DFT results

B2GP-PLYP-D3(BJ)//ωB97X-D3(BJ) gives the gas-phase dissociative electron attachment e⁻ + SiHMe3 → SiHMe2 + CH3⁻ (remark: not checked against measurements) a thermochemical threshold at 0 K of 3.84 eV.